Compound, Symmetry, Theory, Result, experimental value
Pb3Si3N8, R3, PET-OMat-S (machine-learned potential), second-order elastic constant C44 49.82 GPa; ν_H 0.340; isotropic aggregate V_P 5.160 km/s; aggregate shear-wave velocity V_S 2.543 km/s; Debye temperature from elastic constants 359.3 K, -
ordered Sc0.75In0.25N, R-3m, PET-MAD-S 1.6 (machine-learned potential), second-order elastic constant C44 118.0 GPa; ν_H 0.215; isotropic aggregate V_P 8.316 km/s; aggregate shear-wave velocity V_S 5.012 km/s; Debye temperature from elastic constants 729.3 K, -
HfMoCN, R3m, MACE-MPA-0 (machine-learned potential), second-order elastic constant C44 130.9 GPa; ν_H 0.296; isotropic aggregate V_P 5.906 km/s; aggregate shear-wave velocity V_S 3.177 km/s; Debye temperature from elastic constants 474.5 K, -
Ge3C, P-6m2, GFN1-xTB (tight binding), second-order elastic constant C44 23.34 GPa, -
Pt3Ag2Cu7, P-4m2, EAM (force field), second-order elastic constant C44 66.20 GPa, -
BaSrPb2O6, P4/mmm, MACE-MPA-0 (machine-learned potential), second-order elastic constant C44 38.50 GPa; ν_H 0.287; isotropic aggregate V_P 4.811 km/s; aggregate shear-wave velocity V_S 2.629 km/s; Debye temperature from elastic constants 345.7 K, -
Zn3SSeTe, P3m1, PET-OMat-S (machine-learned potential), second-order elastic constant C44 22.38 GPa; ν_H 0.290; isotropic aggregate V_P 4.202 km/s; aggregate shear-wave velocity V_S 2.284 km/s; Debye temperature from elastic constants 261.7 K, -
Ti2Nb2VN5, R3m, MACE-MPA-0 (machine-learned potential), second-order elastic constant C44 181.0 GPa; ν_H 0.297; isotropic aggregate V_P 8.078 km/s; aggregate shear-wave velocity V_S 4.341 km/s; Debye temperature from elastic constants 672.1 K, -
Zn5S3SeTe, R3m, PET-OMat-S (machine-learned potential), second-order elastic constant C44 24.57 GPa, -
Mg2TiSiO6, R3, rigid-ion Morse (force field), second-order elastic constant C44 56.38 GPa; ν_H 0.306; isotropic aggregate V_P 8.741 km/s; aggregate shear-wave velocity V_S 4.624 km/s; Debye temperature from elastic constants 716.5 K, -
InFeO3, R-3c, SevenNet-0 (machine-learned potential), second-order elastic constant C44 49.03 GPa; ν_H 0.344; isotropic aggregate V_P 5.602 km/s; aggregate shear-wave velocity V_S 2.732 km/s; Debye temperature from elastic constants 402.4 K, -
Li2TaNbO6, R-3, SevenNet-0 (machine-learned potential), second-order elastic constant C44 93.67 GPa; ν_H 0.235; isotropic aggregate V_P 6.361 km/s; aggregate shear-wave velocity V_S 3.744 km/s; Debye temperature from elastic constants 555.4 K, -
CuAu-ordered Ga2AsSb, P-4m2, PET-MAD-S 1.6 (machine-learned potential), "second-order elastic constant C44 45.24 GPa; ν_H 0.241; theoretical Vickers hardness (H_v, empirical model) 5.292 GPa; isotropic aggregate V_P 4.356 km/s; aggregate shear-wave velocity V_S 2.545 km/s; Debye temperature from elastic constants 284.4 K", -
KLiPbN2, P-4m2, PBE, second-order elastic constant C44 7.15 GPa, -
Co3Cu3Sb2, P4mm, PET-OMat-S (machine-learned potential), second-order elastic constant C44 50.21 GPa, -
Zn2TiGeO6, R3, MACE-MPA-0 (machine-learned potential), second-order elastic constant C44 71.80 GPa; ν_H 0.300; isotropic aggregate V_P 7.186 km/s; aggregate shear-wave velocity V_S 3.841 km/s; Debye temperature from elastic constants 587.6 K, -
CSi3, R3m, SevenNet-0 (machine-learned potential), second-order elastic constant C44 44.29 GPa, -
Mn6OsPtN2, P4/mmm, PET-OMat-S (machine-learned potential), second-order elastic constant C44 75.18 GPa; ν_H 0.250; isotropic aggregate V_P 4.685 km/s; aggregate shear-wave velocity V_S 2.703 km/s; Debye temperature from elastic constants 395.6 K, -
Pt, Fm-3m, LAK, second-order elastic constant C44 30.91 GPa; ν_H 0.431; isotropic aggregate V_P 3.509 km/s; aggregate shear-wave velocity V_S 1.225 km/s; Debye temperature from elastic constants 164.3 K, "C44 = 76.5 GPa (fcc), Poisson's ratio = 0.38 (fcc, commercial purity), longitudinal speed of sound = 4152 m/s (polycrystal), transverse speed of sound = 1.67 km/s (polycrystal, 293 K), Debye temperature = 230 K (fcc)"
Ba2TaTiO6, P4/mmm, MACE-MPA-0 (machine-learned potential), second-order elastic constant C44 88.72 GPa; ν_H 0.251; isotropic aggregate V_P 6.017 km/s; aggregate shear-wave velocity V_S 3.468 km/s; Debye temperature from elastic constants 477.7 K, -
In5NAs4, I-4m2, PET-OMat-S (machine-learned potential), "second-order elastic constant C44 35.34 GPa; ν_H 0.290; theoretical Vickers hardness (H_v, empirical model) 4.112 GPa; isotropic aggregate V_P 4.056 km/s; aggregate shear-wave velocity V_S 2.207 km/s; Debye temperature from elastic constants 246.3 K", -
TaCrN2, P-6, PET-OMat-S (machine-learned potential), second-order elastic constant C44 111.1 GPa, -
Ba2FeTaO6, P4/mmm, PET-OMat-S (machine-learned potential), second-order elastic constant C44 96.77 GPa, -
Ca3AsI3, Pm-3m, PBEsol, second-order elastic constant C44 14.25 GPa; ν_H 0.244; isotropic aggregate V_P 3.833 km/s; aggregate shear-wave velocity V_S 2.231 km/s; Debye temperature from elastic constants 229.3 K, -